Computed values

| Crystal | Case | Functional | Remark | Result |
|---|---|---|---|---|
| bare Cu(111) surface | reaction HfCp(NMe2)3 → C11H22HfN3* + H* (by C-H scission; HfCp(NMe2)3 = (cyclopentadienyl)tris(dimethylamido)hafnium) at a full inhibitor layer of butanethiol (bound by BuSH → C4H9S* + ½ H2; 6.1 per nm²), less one molecule per cell,, 1.48 nm² cell, gas at 10 Pa | transition-state theory on r2SCAN+rVV10 | not checked against measurements; a surface atom is drawn up, over an unknown barrier; an unconfirmed saddle; with estimated vibrations | Arrhenius activation energy of the reaction from the adsorbed state at 250 °C 2.71 eV; log10 of the pre-exponential factor for the reaction from the adsorbed state in s⁻¹ at 250 °C 12.7; log10 of the surface reaction rate constant relative to the adsorbed state, k in s⁻¹, T = 250 °C -13.4; log10 of the probability of reaction per gas-surface collision at 250 °C -26.2 |
| gaseous SiMeBr3⁺ | doublet, cation of: tribromo(methyl)silane | ωB97X-D3(BJ) | - | largest angle subtended at Si by Br and C 119 degrees |
| the transition state of the gas-phase addition WO2Cl2 + SiH4 → WO(SiH3)(OH)Cl2 | singlet path | ωB97X-D3(BJ) | - | bond-breaking H···Si distance 1.88 Å; MBO(H–Si) for the breaking bond 0.30; r(W–Si) for the bond being formed 2.74 Å; Mayer bond order of the incipient W···Si bond 0.62; r(H–O) for the bond being formed 1.27 Å; Mayer bond order of the incipient H···O bond 0.39 |
| amorphous multicomponent oxide with In, Ga and Zn cations in a mole ratio of 1:2:1 | Ga atom (bonded to 4 O at 1.86 to 1.87 Å), defect-free, quenched sample 4 | HSE06 on r2SCAN geometries | such values missed their lab check; a learned potential made the glass | quadrupole interaction constant C_Q of the ⁷¹Ga nucleus -5.0 MHz |
| gaseous POF3⁻ | doublet, anion of: phosphoryl fluoride | ωB97X-D3(BJ) | - | lowest Hirshfeld spin population (N_α − N_β) on one F atom 0.03; maximum Hirshfeld N_α − N_β on one F atom 0.15 |
| hydroxylated monoclinic HfO2(-111), with 2.3 terminal OH and 2.3 bridging OH per nm² | reaction O-H* + SiMe3(NMe2) → O-SiMe3* + HNMe2 (SiMe3(NMe2) = (dimethylamino)trimethylsilane), 1.31 nm² cell | r2SCAN+rVV10 | this method missed its lab check on barriers; the reference surface relaxed to a lower form | transition-state level, with the zero of energy at the separated reactants -0.44 eV |
| p(2×1)-O/Mo(110) (0.5 ML, threefold hollow) | surface Mo atom (bonded to O and 10 Mo, and to 2 O of the adsorbate; 1.1 Å below the adsorbate-free surface's top heavy atom) beside reacted acetylacetone (enol) (split into C5H7O2 (on Mo) and H (on Mo)), coverage 0.89 per nm² | r2SCAN ΔSCF on r2SCAN+rVV10 geometries | its lab check passed, but had no case like this; other products may be lower | E_B(Mo 3d5/2) (E_F = 0, calibrated to one experimental line) 228.41 eV; Mo 3d5/2 BE shift from the substrate signal 0.51 eV; initial-state component of the Mo 3d5/2 binding energy shift with respect to the substrate line 0.64 eV; final-state contribution to the Mo 3d5/2 core-level shift relative to the substrate peak -0.13 eV |
| clean (110)-oriented NiAl surface | N atom (bonded to O and Co, and to Ni and Al of the surface) of intact adsorbed Co(CO)3(NO), coverage 1.08 per nm² | RPBE ΔSCF on r2SCAN+rVV10 geometries | its lab check passed, but had no case like this | E_B(N 1s) (E_F = 0, calibrated to one experimental line) 398.26 eV |